First-principles data

RPBE//rev-vdW-DF2 gives HCOOH* dissociation to HCOO* + H* on CO/Ru(101̄5) with 8.9 CO species/nm² (simulation cell of 1.35 nm² in the surface plane) (remark: the search may have missed a lower arrangement of the layer) an Ea,rev (from separately adsorbed products) of 1.05 eV and a change in transition-state energy from the clean surface, with both energies relative to the gas of 1.24 eV. r²SCAN on HSE06 geometries predicts that Ru on Ti's site in rutile TiO2 (P42/mnm) (charge -1, spin 1/2, about D2h symmetry, nucleus: O with 2 Ti at 1.93 to 1.94 Å and 1 Ru at 2.00 Å, 2.0 Å from the atom with the most spin, mean of 2 alike) has a ¹⁷O nuclear quadrupole coupling e²Qq/h of -2.93 MHz and a local spin population from Voronoi analysis of 0.046 electrons. harmonic transition-state theory on RPBE//rev-vdW-DF2 gives the reaction Co(iPr-amd)2* → Co(CH3CH(CH2)NC(CH3)NCH(CH3)CH3)(iPr-amd)* + H* on Co/Si-terminated CoSi(100) precovered with 3.8 I per nm² (1.56 nm² cell, iPr-amd: N,N'-diisopropylacetamidinate) (remark: the barrier may be too high, as the path starts above the reactants' lowest state; the search may have missed a lower arrangement of the layer; may be too fast, as any rise to the separated fragments isn't counted; may be bound too weakly, as this method favours another spin; the reactant is unbound in this method, so this means little) a log10 k_fwd (s⁻¹) at 200 °C of -2.8, a log10 k_fwd (s⁻¹) at 300 °C of -0.2 and a log10 k_fwd (s⁻¹) at 400 °C of 1.6. PBEsol predicts that diffusion of the Ni_Be-V_Be complex in bromellite (BeO) (path: the lowest for long-range travel within one plane, charge -2) (remark: a rival form or path lies close; the supercell may bias an open shell's anisotropy; not checked against measurements) has a ΔP_min, lowest principal value of the transition-state elastic dipole tensor less the orientational average of the ground-state one (P > 0 for expansion) of -4.9 eV, a middle eigenvalue of ΔP = P_saddle − ⟨P_ground state⟩, with ⟨ ⟩ the average over orientations (positive for lattice expansion) of -1.7 eV and a largest eigenvalue of ΔPij = Pij(saddle) − ⟨Pij(ground state)⟩ averaged over orientations (positive for lattice expansion) of 11.2 eV. r²SCAN+rVV10 predicts that the ligand transfer F* + Zn(CH3)2 → CH3* + ZnF(CH3), which hands CH3 to a top Al atom (originally bonded to 4 F and 2 O) on amorphous AlOF (1.39 nm² cell) (remark: one site of one small amorphous model; the starting site has a lower form) has a ZPE correction to the activation energy from the adsorbed state of -0.01 eV, a ZPE correction to the transition-state energy (vs. separated reactants) of 0.07 eV, a zero-point energy correction to the pre-reaction adsorption energy of 0.07 eV and a ΔZPE of reaction (separated reactants → separated products) of 0.04 eV. rev-vdW-DF2//r²SCAN+rVV10 gives the removal of one surface atom as Pd(g) on initially bare Pd(111), after adsorbing 5.1 O per nm² (0.79 nm² cell) (remark: not checked against measurements; a rebuilt layer, which a real surface needn't reach; an upper bound; its electronic state is in doubt; r2SCAN+rVV10's magnetism here may be an artefact) a removal energy at the easiest site found, with any ligands taken from the surface of 4.78 eV. HSE06 on r²SCAN geometries gives an O atom (bonded to 4 Zn at 1.91 to 2.03 Å) in amorphous Ga-Zn oxide (Ga:Zn = 1:2) (defect-free, quenched sample 7) (remark: such values missed their lab check; a learned potential made the glass) a ¹⁷O NMR quadrupolar coupling parameter C_Q of -2.44 MHz. transition-state theory on rev-vdW-DF2//r²SCAN+rVV10 predicts that the reaction N-Si(NCO)3* + NH3 → N-Si(NCO)2(NH2)* + HNCO (co-reactant's ligand exchange; following N-H* + Si(NCO)4 → N-Si(NCO)3* + HNCO; the grafted Si is bonded to one NH of the surface) on β-Si₃N₄(0001) (NH₂: 6.0/nm², NH: 6.0/nm²) (periodic cell with a 1.50 nm² cross section) (remark: r2SCAN+rVV10 missed its lab check on barriers; a higher saddle may lie on the way; the products lie above the transition state) has a log10 of the rate constant (s⁻¹) for reaction from the adsorbed state at 300 °C of 7.8 and a log10 of the rate constant (s⁻¹) for reaction from the adsorbed state at 400 °C of 8.3. PW6B95-D3(BJ)//ωB97X-D3(BJ) predicts that the gas-phase proton-transfer reaction AlH(CH₃)₂ + HBr → Al(CH₃)₂Br + H₂ has a ΔrH(298 K) of -161.4 kJ mol⁻¹. HSE06 on r²SCAN geometries predicts that an O atom (bonded to 2 In and 1 Zn at 1.89 to 2.21 Å) in amorphous In-Zn oxide (In:Zn = 2:1) (defect-free, quenched sample 6) (remark: such values missed their lab check; a learned potential made the glass) has a ¹⁷O NMR quadrupolar coupling parameter C_Q of 4.71 MHz. r²SCAN+rVV10 predicts that the band of the bend of OH bonded to Al (mixed with the Al-O stretch of OH bonded to Al; one mode per cell) at the reacting site after the step O-H* + SiMe3(NMe2) → O-SiMe3* + HNMe2 on AlN(10-10), with one OH on each top Al and one H on each top N (0.9 nm² cell) (remark: not checked against measurements; the product may have lower forms) has an infrared band strength per cell for out-of-plane polarisation of 17 km/mol. RPBE//rev-vdW-DF2 predicts that the reaction SiH3Cl* → SiH2Cl* + H* on Ni/Si-terminated NiSi(111) precovered with 6.9 Cl per nm² (1.16 nm² cell) (remark: not checked against measurements; the layer rearranges into a higher form than its reference, and a lower one may exist) has a reaction energy with each species adsorbed separately of 0.51 eV. ωB97M-V//ωB97X-D3(BJ) gives the gas-phase reaction CoCp2 + SiCl(OSiH3)3 → CoCpCl + Si(OSiH3)3(cyclo[CHCHCHCHCH]) (second reactant: a molecular model of a chloride; surface modeled: silica) (remark: not checked against measurements; part of the path wasn't followed, so the barrier may be higher) an activation enthalpy at 298 K relative to the separated reactants on the doublet surface of 149.6 kJ mol⁻¹. DD-PBE0 on HSE06 geometries gives a pair made of a titanium-on-zirconium substitution and an oxygen vacancy in m-ZrO₂ (charge +1, spin 1/2, on the O site with 3 Zr at a mean 2.09 Å, about C1 symmetry, nucleus: O with 2 Zr at 2.00 to 2.12 Å and 1 Ti at 2.11 Å, 2.11 Å from the atom with the most spin) an a_iso(¹⁷O) of 3.52 MHz, a ¹⁷O anisotropic hfi parameter (A∥ − a)/2 of -2.16 MHz and a local spin population from Voronoi analysis of 0.016 electrons. harmonic transition-state theory on RPBE//rev-vdW-DF2 predicts that the reaction Ru(acac)2* + H* → Ru(acac)* + Hacac* on Al/Ru-terminated RuAl(110) (Hacac: acetylacetone (enol), acac: acetylacetonate) (remark: the saddle is only one stage's, and another may be higher; DFT didn't follow the whole path) has a log10 of the forward reaction rate per site in s⁻¹ at unit coverages and 200 °C of -8.6, a log10 of the forward reaction rate per site in s⁻¹ at unit coverages and 300 °C of -4.8, a log10 of the forward reaction rate per site in s⁻¹ at unit coverages and 400 °C of -2.1 and a log10 of the reverse rate constant in s⁻¹ at 300 °C, per site at unit coverages of -0.2. r²SCAN on HSE06 geometries predicts that a pair made of a fluorine-on-carbon substitution and a vanadium-on-silicon substitution in 4H-SiC (4H polytype, charge +2, spin 1, on the hexagonal site of C and the quasi-cubic site of Si, about C1 symmetry, nucleus: V with 3 C at 1.99 to 2.03 Å and 1 F at 2.06 Å, part of the defect and with the most spin) has a local spin population from Voronoi analysis of 1.856 electrons. binary-encounter-Bethe (BEB) theory on G0W0 levels//ωB97X-D3(BJ) predicts that gaseous AlMe(NH2) (name: amido(methyl)aluminium) (remark: not checked against measurements) has an electron energy at which the ionization cross section peaks of 64 eV. transition-state theory on r²SCAN+rVV10 predicts that a single indium adatom at the B-type step edge, with its triangular microfacet, on copper (111) (remark: this method missed its lab check on barriers) has a hop-over (roll-over) step-descent rate per path at 25 °C of 5.6e+06 s⁻¹, a hop-over (roll-over) step-descent rate per path at 100 °C of 6.2e+07 s⁻¹, a hop-over (roll-over) step-descent rate per path at 250 °C of 9.6e+08 s⁻¹ and a hop-over (roll-over) step-descent rate per path at 400 °C of 4.4e+09 s⁻¹. r²SCAN+rVV10 predicts that the etch step *AsH2 + *AsH → *As + AsH3(g) (AsH3 forming from AsH2 and a neighbouring AsH; once the site has reacted with 3 HBr) on unpassivated In₀.₅Ga₀.₅As(110) surface (periodic slab with a lateral area of 1.46 nm²) (remark: not checked against measurements; a better way to the gas may need less; the alloy is an ordered stand-in; the product's form varies between like surfaces) has an energy required to desorb the volatile reaction product of 0.86 eV. r²SCAN-D4/SMD//B3LYP-D4 gives water attack on cluster-modeled SnO₂ (Sn(OH)₃-OSn(OH)₃) with Sn-O bond rupture in aqueous solution (hydrolysis in pure water, 4 additional explicit water molecules) (remark: this method missed its lab check; includes the metal's uptake of water; the metal may hold too few waters; forms with a further bridge, which can be much lower, were left out) a Gibbs energy change ΔG for forming the prereaction complex from the separated reactants at 25 °C of -121.0 kJ mol⁻¹, a Gibbs energy of the transition state relative to the separated reactants (Sn-O breaking and H transfer, 25 °C) of -82.4 kJ mol⁻¹ and a ΔG of the product complex vs. separated reactants (25 °C) of -96.4 kJ mol⁻¹. RPBE ΔSCF on r²SCAN+rVV10 geometries gives a Cl atom (in Cl2Hf; bonded to Hf, and to Ta of the surface; one of 2 alike) of reacted HfCl4 (split into Cl2Hf (on Ta) and 2 × Cl (on Ta)) on bare θ-TaN(0001), ending in Ta (adsorbate coverage of 1.12 per nm²) (remark: not checked against measurements; the surface is metastable, as it has a lower form; other products may be lower) a BE(Cl 2p3/2) + Φ(adsorbate-free surface) − BE(Cl 2p3/2, Cl bonded to Hf in HfCl₄ gas) of -1.98 eV. RPBE gives an ordered alloy with Mn substituting for 1 of 16 W atoms in W (Im3̄m) (neutral W₁₅Mn supercell, space group Pm-3m, uniaxial tension along [100], transverse stresses relaxed) a true stress at 1% tensile strain of 3.53 GPa, a true stress at 2.5% tensile strain of 8.32 GPa, a true stress at 5% tensile strain of 15.0 GPa, a true stress at 7.5% tensile strain of 20.0 GPa, a true stress at 10% tensile strain of 23.1 GPa and a true stress at 12.5% tensile strain of 24.5 GPa. ωB97M-V//r²SCAN+rVV10 gives the ligand transfer F* + Hhfac → hfac* + HF, which hands hfac to a top Zn atom (originally bonded to 4 F and 1 O) on fluorinated (101̄0)-oriented wurtzite ZnO, fluorine areal density 11.9×10¹⁴ cm⁻² (lateral cell area of 1.34 nm²) (remark: r2SCAN+rVV10 missed its lab check on barriers; a lower path may exist; the saddle may be that of another motion; the surface is metastable, as it has a lower form) an activation energy Ea, referenced to the adsorbed state of 0.48 eV, a transition state energy with respect to the separated reactants of -0.45 eV and an activation energy of the reverse reaction, measured from the adsorbed products of 0.21 eV. rev-vdW-DF2 predicts that H₂ adsorbed on the H-precovered Al-terminated θ-CuAl₂(001) surface (21.9 H atoms/nm²) (simulation cell of 1.46 nm² in the surface plane) (remark: a stray imaginary mode, so a lower structure may lie near) has an intramolecular H–H bond length of the adsorbed species of 0.75 Å. r2SCAN gives boron trapped by the tungsten vacancy in tungsten nitride WN (Pm3̄m) (remark: not checked against measurements) a log10 of the vacancy concentration per host atom required to trap 50% of the B at 100 °C of -13.8, a log10 of the vacancy concentration per host atom required to trap 50% of the B at 400 °C of -8.4 and a log10 of the vacancy concentration per host atom required to trap 50% of the B at 800 °C of -5.9. ωB97X-D3(BJ) gives gaseous NbF5(NHMe2)⁺ (doublet, in loosely held pieces, cation of: (dimethylamine)pentafluoroniobium) a smallest Nb–F separation of 1.821 Å and a Nb–N interatomic distance of 4.668 Å. r²SCAN on r²SCAN+rVV10 geometries gives the reaction In-O + NH3 → In-NH2 + H-O of one molecule with one In-O bond in amorphous In2O3 (at one 2.1 Å bond picked for a low transition state, with the attacked In bonded to 5 O, and the leaving O to 4 In at angles of 109°, 122° and 123° to the bond) (remark: barely checked against measurements; a learned potential made the glass; other bonds change too; probably about 0.2 eV too low, to judge by coupled cluster on molecules; the search is unsure in glasses with a metal; includes the molecule's move from another atom, where it may react more easily; leaves out any barrier to the bond's final parting) a transition-state energy above the molecule's lowest state beside the bond of 0.18 eV. r²SCAN+rVV10 predicts that the etch step (*Ge)2(*GeI)GeI + HF(g) → (*Ge)2GeIF + *GeHI (HF breaking the Ge-Ge dimer bond) on dimer-reconstructed Ge(100)-(2×1) surface with each dimer atom capped by one I (lateral cell area of 1.28 nm²) has a ZPE correction to the activation energy from the adsorbed state of -0.11 eV, a ZPE correction to the transition-state energy (vs. separated reactants) of -0.08 eV, a zero-point energy correction to the pre-reaction adsorption energy of 0.03 eV and a ZPE correction to the reaction energy (separated reactants → product) of 0.00 eV. HISS predicts that an aluminum vacancy in rhombohedral AlLaO₃ (total magnetic moment 2 μB for q = +1 and 1 μB for q = 0, metastable configuration at q = 0) (remark: the same atoms are lower as another defect; the carrier changes its orbital on the way; such barriers missed their lab check, and real ones can be far lower) has an Eb (Marcus), electron capture, q = +1 of 2.01 eV and a non-radiative hole-capture barrier by Marcus theory, starting from charge state 0 of 0.02 eV. optB88-vdW//rev-vdW-DF2 gives TaI₅* dissociation to TaI₄* + I* on the (110) face of Al-terminated Al₃Ta carrying 3.6 CH₃CH(CH₂)CH₃ per nm² (simulation cell of 1.4 nm² in the surface plane) (remark: the same calculation in rev-vdW-DF2 missed its lab check on clean surfaces' barriers; the layer rearranges into a higher form than its reference, and a lower one may exist) a transition-state energy relative to the adsorbed reactant of 0.05 eV. rev-vdW-DF2 on r²SCAN+rVV10 geometries gives the reaction Ga-O + CH3OH → Ga-OCH3 + H-O of one molecule with one Ga-O bond in amorphous phase of InGaZnO₄ (local geometry of one bond selected for a low transition state: length 1.84 Å, Ga–O–Ga angles involving it 114° and 152°, 4 O nearest neighbours at the attacked Ga, 3 Ga at the leaving O) (remark: not checked against measurements; a learned potential made the glass; the search is unsure in glasses with a metal) an energy of the pre-reaction complex relative to the gas-phase molecule and the bare glass of 0.77 eV. r²SCAN-D4/SMD//B3LYP-D4 gives Si-N hydrolysis at SiF₂-NH in the silicon nitride model ring SiF₂NH(SiH₂NH) (aq) (pure water, 3 explicit water molecules added, via the associative pathway) (remark: this method missed its lab check) a Gibbs energy change ΔG for forming the prereaction complex from the separated reactants at 25 °C of 21.0 kJ mol⁻¹, a relative Gibbs energy of TS1 (Si-O formation, 25 °C, separated reactants taken as zero) of 23.7 kJ mol⁻¹, a ΔG for forming the first intermediate, an adduct, from the separate reactants at 25 °C of 11.7 kJ mol⁻¹, a ΔG(separated reactants → TS2) at 25 °C with 3 H transfers in TS2 of 9.2 kJ mol⁻¹, a Gibbs energy ΔG of the 2nd intermediate (addition complex) relative to the infinitely separated reactants at 25 °C of -77.0 kJ mol⁻¹ and a ΔG(TS3, Si–N cleavage) vs. separated reactants at 25 °C of -76.0 kJ mol⁻¹.